Simulation summary

PBEsol ΔSCF on r²SCAN+rVV10 geometries gives a surface Mo atom (bonded to 2 H and 10 Mo; 0.1 Å above the adsorbate-free surface's top heavy atom) beside reacted SiH3(NMe2) (split into C2H6NSi (on Mo) and 3 × H (on Mo)) on uncovered (110) face of molybdenum (coverage 0.89 per nm²) (remark: its lab check passed, but had no case like this; other products may be lower) a BE(Mo 3d5/2) relative to the Fermi edge with single-line experimental calibration of 227.84 eV and a Mo 3d5/2 BE shift from the substrate signal of -0.05 eV.